Simulation summary

Compound  Symmetry  Method  Energy given off on taking up H2 by the RPA [eV per molecule]
Nb5Si3  I4/mcm  the RPA on a reaction (on r²SCAN's orbitals)  0.03